Simulation summary

amorphous SiO₂ with a methylated surface, used as a model of SiOCH, having 2.8 Si-CH₃ and 1.4 OH per square nanometer, reaction O-H* + Si2H6 → O-SiH2(SiH3)* + H2, 1.45 nm² supercell by r²SCAN+rVV10 (remark: this method missed its lab check on barriers; one patch of a glass that a learned potential made; the slab may have a lower form) => activation energy from the adsorbed state 1.58 eV, E_TS − E(separated reactants) 1.18 eV
substitutional Mo on the W site in amorphous W₆₄B₂₀N₁₆, avg. over sites by PBEsol on r²SCAN geometries (remark: not checked against measurements; a learned potential made the glass; sites were chosen for an easy hop of the host's atom) => binding energy to a neighboring W vacancy (positive = attractive) 0.01 eV, energy barrier for hopping into an adjacent W vacancy 0.64 eV, ΔQ relative to W self-diffusion (ΔE_m − E_b, vacancy mechanism, E_b > 0 for attraction) -0.11 eV
interstitial B at the Σ9 (221)[1-10] symmetric tilt grain boundary in fluorite CoSi2, 2.36 solute atoms/nm² by LAK + Landauer transport (remark: the same calculation in r2SCAN missed its lab check on pure metals' clean boundaries; the solute changed the boundary's structure; may not be converged) => additional specific resistance due to the solute 0 fΩ m², specific resistance 2.06 fΩ m², mean reflection coefficient for electrons 62.4 %, areal Landauer conductance 0.3034 ×10¹⁵ S/m²
bare Mo(110) slab, Cl atom (bonded to 3 Mo of the surface) of the adsorbed product of the step MoCl5 → MoCl4* + Cl*, surface concentration Γ = 0.89 nm⁻² by r²SCAN ΔSCF on r²SCAN+rVV10 geometries (remark: its lab check passed, but had no case like this; the product may have lower forms) => Cl 2p3/2 binding energy (referenced to the Fermi level, calibrated to one measured line) 199.33 eV
MeOH adsorbed on bare monoclinic ZrO2(-111), molecularly adsorbed at 0.75 per nm² by RPBE-D3//r²SCAN+rVV10 => adsorption energy, defined as E(adsorbate/surface) − E(surface) − E(free adsorbate) -1.11 eV
gas-phase dissociation Ti(MeCp)Cl3⁺ → TiCl3⁺ + MeCp by ωB97M-V//ωB97X-D3(BJ) (remark: not checked against measurements) => dissociation energy (T = 0 K) 3.17 eV
the gas-phase dissociative electron attachment e⁻ + InHF → InF⁻ + H by PBE0-D3(BJ)//ωB97X-D3(BJ) (remark: not checked against measurements) => E_th (thermochemical, 0 K) 0.41 eV
TiCpCl adsorbed on N/Ti-terminated TiN(100) by rev-vdW-DF2 => intramolecular Ti–Cl bond length of the adsorbed species 2.33 Å
α-Al2O3 (R-3c), F on O's site next to interstitial H, charge 0, C1 symmetry, local vibrational mode: the 3rd highest of 3 by HSE06 at r²SCAN's lattice => vibrational wavenumber in the harmonic approximation using a cell with 80 sites and a single k point 1032 1/cm
Hf-site co-substituted SrHfO₃ perovskite (1 Mg + 2 Nb, 8-f.u. cell), minimum-energy configuration among those sampled, fully optimized, P-1 symmetry, a ≤ b ≤ c in pseudocubic notation by DFT-LDA (remark: not checked against measurements) => cell length a 4.001 Å, lattice constant b 4.001 Å, unit-cell dimension c 4.010 Å, V/f.u. 64.20 Å³, average M–X–M angle between connected octahedra 157.7 deg, maximum lattice angle deviation from 90° 0.3 deg
O vacancy in amorphous In–Ga–Zn–O with a cation ratio In:Ga:Zn of 1:1:4, site mean, E_F set to the CBM, μ = ½E(O₂) by HISS (remark: a learned potential made the glass; not checked against measurements) => E_form, charge state +2 4.55 eV
trigonal Nb₂N (diniobium nitride) (P-31m), Nb vacancy (V(Nb)) diffusion, self-diffusion, μ limits set by elemental reference phases or by vacancy formation energy reaching zero, no competing compounds included by PBEsol on r²SCAN geometries (remark: the same calculation in r2SCAN missed its lab check; diffusion in real samples may be far faster) => activation energy of diffusion with equilibrium vacancies, Nb-rich 6.39 eV, activation energy of diffusion with equilibrium vacancies, N-rich 4.78 eV
gaseous CFBr2, name: dibromofluoromethyl radical by ωB97M-V without VV10//ωB97X-D3(BJ) (remark: not checked against measurements) => isotropic static electronic polarizability 8.68 Å³
a-Si₃N₄ with an areal density of 4.3 per nm² for NH₂ and 4.3 per nm² for NH, reaction N-[C4H8O]* + Hf(OtBu)4 → N-Hf(OtBu)3* + [C4H8O]OtBu* (Hf(OtBu)4 = tetrakis(tert-butoxo)hafnium) at a full inhibitor layer of butanal (bound by butanal → C4H8O*; 0.9 per nm²), cell footprint 1.16 nm², gas pressure set to 10 Pa by transition-state theory on rev-vdW-DF2//r²SCAN+rVV10 (remark: not checked against measurements; a higher saddle may lie on the way; an unconfirmed saddle; crowded by its periodic images; its edge-sharing tetrahedra may be unusually reactive; one patch of a glass that a learned potential made; the product can fall back, so it assumes a further step that takes 1 s; the slab has a lower form; with estimated vibrations) => log₁₀ of the net reaction rate per surface site (s⁻¹) at 150 °C, side reactions ignored -25.0, log₁₀ of the net reaction rate per surface site (s⁻¹) at 250 °C, side reactions ignored -23.8, log₁₀ of the net reaction rate per surface site (s⁻¹) at 350 °C, side reactions ignored -23.2
orthorhombic Ge3 Lu3 Ni2 (Cmcm), r2SCAN-optimized geometry with lattice parameters a < b < c by LAK => specific Sharvin conductance, (001) plane 0.203 ×10¹⁵ S/m², specific Sharvin conductance, (100) plane 0.315 ×10¹⁵ S/m², specific Sharvin conductance, (010) plane 0.255 ×10¹⁵ S/m², specific Sharvin conductance, (110) plane 0.304 ×10¹⁵ S/m², specific Sharvin conductance, (101) plane 0.305 ×10¹⁵ S/m², specific Sharvin conductance, (011) plane 0.233 ×10¹⁵ S/m²
amorphous In-Ga-Zn oxide (In:Ga:Zn = 1:1:2), Zn atom (bonded to 5 O; to 4 O without the defect; 2.05 Å from the defect) at an O vacancy (charge +2; the missing O was bonded to 1 In and 3 Zn; nearest metals Zn at 2.0 Å, Zn at 2.0 Å, Zn at 2.3 Å, In at 2.4 Å and In at 3.3 Å) by r²SCAN (remark: not checked against measurements; a learned potential made the glass; includes a lasting rearrangement of the glass; without the cell's charged background, about 0.2 eV higher per unit of positive charge; with the core hole its sign may differ) => initial-state Zn 1s core-level binding energy shift relative to the Zn average in the defect-free film -0.24 eV, Zn 1s BE shift (initial state only, same atom, defective minus pristine) -0.53 eV
amorphous In-Zn mixed oxide with a molar In-to-Zn ratio of 1:3, Zn atom (bonded to 4 O; to 5 O without the defect; 3.43 Å from the defect) at interstitial H (charge -1; as H on metal; nearest metals In at 2.0 Å, In at 2.1 Å, Zn at 2.4 Å, Zn at 2.6 Å and Zn at 2.7 Å) by r²SCAN (remark: not checked against measurements; a learned potential made the glass; usually not the lowest form at this charge; without the cell's charged background, about 0.2 eV higher per unit of positive charge; with the core hole its sign may differ) => initial-state Zn 1s core-level binding energy shift relative to the Zn average in the defect-free film 0.31 eV, Zn 1s BE shift (initial state only, same atom, defective minus pristine) -0.02 eV
amorphous form of InGaZnO₄, In atom (with a share of the trapped electrons; neighbours O at 2.15, 2.16, 2.19 and 2.20 Å; nearest metal Ga at 2.92 Å; 4.7 Å from the defect) at an O vacancy holding one H (charge -1; as H on metal; the missing O was bonded to 2 Ga and 1 Zn; nearest metals Ga at 1.9 Å, Zn at 2.5 Å, Ga at 2.9 Å, Ga at 3.1 Å and In at 3.6 Å) by HSE06 on r²SCAN geometries (remark: such values missed their lab check, which had only other elements; a learned potential made the glass; metals trap two of the electrons, and in HSE06 such forms are almost never as stable as charge +1; includes a lasting rearrangement of the glass) => ¹¹⁵In quadrupolar coupling constant C_Q 189 MHz, quadrupolar asymmetry 0.29
the reaction RhO(CH2CHCH2)* → Rh(CH2CHCH2)* + O* on Rh(211) by harmonic transition-state theory on r²SCAN+rVV10//rev-vdW-DF2 (remark: the same calculation in rev-vdW-DF2 missed its lab check on barriers; the slab's lower magnetic state isn't used) => log10 k_f(200 °C) in s⁻¹ 7.0, log10 k_f(300 °C) in s⁻¹ 8.1, log10 k_f(400 °C) in s⁻¹ 8.9, log10 of the reverse rate constant in s⁻¹ at 300 °C, per site at unit coverages 7.2
orthorhombic NiSi (nickel monosilicide) (Pnma), freestanding 0.84 nm thick membrane with (001) surface orientation, made, 12 atomic planes, both surfaces ending in Si 0.59 Å above the adjacent Ni plane as cut by r²SCAN (remark: this method missed its lab check on elements' work functions) => work function 4.49 eV
interstitial N at the metastable form of the coincidence interface of Al-terminated θ-CuAl2(001) with N-terminated WC-type TaN(0001), one solute atom per 1.08 nm², matched at 3:15 surface cells, rotated by 15°, TaN strained by 0.1% and -3.7% by GGA-PBEsol (remark: not checked against measurements; an idealized interface, with no sites tried inside the TaN; the clean interface may be only metastable; a lower structure may exist) => ground-state-site segregation energy from an interstitial site in bulk CuAl₂ (negative if energetically favourable) -0.28 eV
the gas-phase dissociative electron attachment e⁻ + RuMe(CO)2 → Ru(CO)2⁻ + CH3 by r²SCAN-D4//ωB97X-D3(BJ) (remark: not checked against measurements) => E_th (thermochemical, 0 K) 0.64 eV
Sn(NMe2)4 adsorbed on fluorinated monoclinic HfO2(-111), with 18.3 F per nm², coverage 0.76 per nm², intact by r²SCAN+rVV10 (remark: the surface is metastable, as it has a lower form; a bond of the surface opens) => energy cost of deforming the surface to its adsorbed geometry 2.57 eV, deformation energy of the adsorbate 0.79 eV, interaction energy of the deformed adsorbate and surface -5.74 eV, nonlocal correlation contribution to the adsorption energy (dispersion) -0.48 eV
cubic Al1 Au2 Sc1 (Fm-3m) by RPBE + Boltzmann transport with electron-phonon scattering (remark: the same calculation in r2SCAN missed its lab check on Hall coefficients for a constant mean free path; the phonons aren't converged) => initial slope dρ_H/dB of the ordinary Hall resistivity at 295 K (negative if electron-like) 0.603 ×10⁻¹⁰ m³/C, μ_Hall (T = 295 K, e-ph scattering only) 1.8 cm²/Vs
CH₃CHCHCH₂* dissociation to CH₂CHCHCH₂* + H* at the (0001) surface of ruthenium by RPBE//rev-vdW-DF2 (remark: not checked against measurements) => ΔE_rxn (species adsorbed separately) -0.21 eV
single Ag-for-Ta substitution in the uppermost atomic plane of Ta(110) by BEEF-vdW on rescaled rev-vdW-DF2 geometries (remark: the same calculation in rev-vdW-DF2 missed its lab check on pure metals) => substitution energy of Ag for Ta relative to bulk Ag and bulk Ta 0.03 eV, energy change on moving the impurity to this site from an equivalent site 4.6 Å below the surface -0.88 eV
c-silicon, H-Au pair (Hᵢ–Au(Si)), charge 0, Cs symmetry, local vibrational mode: the highest of 2, mainly a stretch of Au-H by PBEsol at r²SCAN's lattice (remark: the ground state's spin is unsure) => vibrational wavenumber in the harmonic approximation using a cell with 64 sites and a single k point 1545 1/cm
hexagonal AlN (aluminum nitride) (P6₃mc), N PKA, wurtzite, coordinated by 4 Al, 192-atom supercell at 0 K, recoil direction about 3° from [0001] and 69° from the direction to a bonded neighbor, impact parameter 0.2 Å with the Al atom 3.1 Å ahead, single trajectory at a recoil energy of 74 eV by r²SCAN molecular dynamics => potential energy increase ΔU with respect to the ideal lattice after 292.02 fs 32.14 eV, potential energy increase ΔU with respect to the ideal lattice after 438.84 fs 23.71 eV, potential energy increase ΔU with respect to the ideal lattice after 657.18 fs 17.12 eV
(Ca, Hf)-codoped w-GaN with Ca on 16.7% and Hf on 16.7% of cation sites, (0001) film, in-plane biaxial strain 0%, a single quasi-random Ga₃₂Ca₈Hf₈N₄₈ configuration by DFT-LDA (remark: not checked against measurements) => static dielectric constant perpendicular to c at fixed strain 11.35, low-frequency dielectric constant for E ∥ c, clamped cell 13.69
cubic RhSi (rhodium silicide) (P2₁3), freestanding [100]-oriented nanowire, 0.46 nm in diameter,, wire stoichiometry Rh₃Si₃, 6 atoms in the 1D unit cell by r²SCAN (remark: not checked against measurements; partly reconstructed from the ideal cut) => formation energy per atom relative to the parent bulk crystal at 0 K 1.311 eV/atom, surface excess energy based on nominal area at 0 K 1.87 J/m2
O₃ adsorbed on Ir(111) with an O precoverage of 5.8 nm⁻², surface cell area 1.03 nm² by rev-vdW-DF2 (remark: an adsorbed state may be short-lived; it may split as it lands) => net Bader charge of the adsorbate -0.76 e, adsorption-induced work function change 0.32 eV, top harmonic vibrational frequency of the adsorbed species 743 1/cm
molybdenite (molybdenum disulfide) (P6₃/mmc), H-C pair (Hᵢ–C(S)), 2H polytype, at the measured lattice, charge -1, C3v symmetry, local vibrational mode: the highest of 5, mainly a stretch of C-H by r²SCAN => harmonic wavenumber 3093 1/cm, harmonic frequency with the defect's H replaced by D 2276 1/cm, harmonic frequency with ¹³C substituted for ¹²C at the defect C atom 3083 1/cm